Computed values

Crystal & System & Method & Remark & Result \\
\hline
ion-pair production in the gas phase (e + C2F3Cl → CFCl⁺ + CF2⁻ + e) & parent molecule: chlorotrifluoroethylene & r2SCAN-D4//ωB97X-D3(BJ) & not checked against measurements & thermodynamic energy threshold E_thr at 0 K 13.13 eV \\
NiAl (CsCl prototype), Σ3 (111)[1-10] symmetric tilt grain boundary, Zr on Al site & solute at the Al site with the most free volume, 1 atom per 0.57 nm² & r²SCAN & not checked against measurements & E_seg relative to a substitutional site in bulk NiAl (negative if bound) -1.05 eV \\
splitting of surface-bound HI into adsorbed hydrogen and iodine atoms on Mo(110) & - & RPBE//rev-vdW-DF2 & not checked against measurements & ΔrE for separately adsorbed species -2.37 eV \\
arsenic–mercury neutral-atom pair in isolation & lowest-lying state found, central collision (b = 0), energy in the centre-of-mass frame & scalar-relativistic LDA & not checked against measurements & apsis of the collision at 1 eV 2.028 Å; apsis of the collision at 3 eV 1.875 Å; apsis of the collision at 10 eV 1.658 Å; apsis of the collision at 30 eV 1.428 Å; apsis of the collision at 100 eV 1.165 Å; apsis of the collision at 300 eV 0.932 Å \\
gas-phase dissociation AcOnBu⁺ (rearranged) → CH3CH2CH2CH2OCO + CH3⁺ & parent molecule: butyl acetate & ωB97M-V//ωB97X-D3(BJ) & not checked against measurements & reaction energy for dissociation at 0 K 4.89 eV \\
interstitial N2 in amorphous Ga-Zn-O (Ga:Zn = 1:5) & charge 0, as an N2 molecule, with N bonded to no metal, and N bonded to Zn at 2.45 Å & r²SCAN & a learned potential made the glass & bond length d(N-N) 1.094 Å; highest harmonic LVM wavenumber of the defect in a rigid host 2383 cm^-1; average Bader effective charge of the N in question -0.03 e \\
gas-phase reaction TiF2Cl2 → TiFCl2 + F & - & a collision-limit estimate on CCSD(T)//PBE0-D3(BJ) & not checked against measurements & log10 of an upper bound on the high-pressure rate constant in s⁻¹ at 200 °C -41.3; log10 of an upper bound on the high-pressure rate constant in s⁻¹ at 300 °C -31.1; log10 of an upper bound on the high-pressure rate constant in s⁻¹ at 400 °C -23.9 \\
Si0.5Ge0.5(100)-2×1 capped with one Cl per dimer atom & etch step (*Ge)(*GeCl)(*Si)SiCl + HCl(g) → (*Ge)(*GeCl)SiCl2 + *SiH (HCl breaking the Si-Si back bond), A = 1.22 nm² per surface cell & r2SCAN+rVV10 & one random arrangement of the alloy & silicon-chlorine distance in the transition-state geometry, for the bond that forms 2.86 Å; silicon-hydrogen distance in the transition-state geometry, for the bond that forms 1.68 Å; r(Cl-H) at the TS, bond broken 1.83 Å; Si···Si separation in the transition state, a bond that is broken 2.77 Å; lower-bound estimate of the imaginary harmonic frequency at the transition state 484 cm^-1 \\